{"formula": "Pt adatom on Si-precovered (10.1 per nm²), Si-terminated PtSi(011) (axes b < a < c)", "case": "1.58 nm² cell", "xc": "rev-vdW-DF2", "remark": "the surface itself rearranges", "d_min(Pt–Si), adsorbate Pt to surface Si [Å]": 2.32, "shortest platinum-platinum bond from adsorbate to surface [Å]": 2.82}